Calculated properties

crystal; symmetry; system; theory; remark; result
Sn2Pb3Se2Te3; #107; at 6 GPa; PBE; doubtful; shortest bond length from Pb to its first coordination sphere 2.933 Å
Pb2Na3; #12; -; LDA; -; "shortest bond length from Pb to its first coordination sphere 3.233 Å; longest Pb–X distance (X = first-shell neighbor) 3.542 Å"
Pb7SeTe6; #12; -; PBEsol; -; "shortest bond length from Pb to its first coordination sphere 3.093 Å; longest Pb–X distance (X = first-shell neighbor) 3.242 Å"
PbSi5; C2/m; -; PBEsol; -; "shortest bond length from Pb to its first coordination sphere 2.602 Å; longest Pb–X distance (X = first-shell neighbor) 2.644 Å"
PbS2O5; #14; -; PBEsol; -; "shortest bond length from Pb to its first coordination sphere 2.491 Å; longest Pb–X distance (X = first-shell neighbor) 3.194 Å"
Hg2Pb3Te5; #12; -; PBEsol; -; "shortest bond length from Pb to its first coordination sphere 3.167 Å; longest Pb–X distance (X = first-shell neighbor) 3.190 Å"
HfZrPb2O6; #160; -; r²SCAN; doubtful; "shortest bond length from Pb to its first coordination sphere 2.436 Å; longest Pb–X distance (X = first-shell neighbor) 2.444 Å"
lanarkite (Pb2SO5); -; -; PBE; -; "shortest bond length from Pb to its first coordination sphere 2.312 Å; longest Pb–X distance (X = first-shell neighbor) 2.797 Å"
PbSbS2Br; C2/m; -; PBEsol; -; "shortest bond length from Pb to its first coordination sphere 2.897 Å; longest Pb–X distance (X = first-shell neighbor) 2.978 Å"
PbGe3Se4; #6; -; r2SCAN+rVV10; -; "shortest bond length from Pb to its first coordination sphere 2.865 Å; longest Pb–X distance (X = first-shell neighbor) 3.537 Å"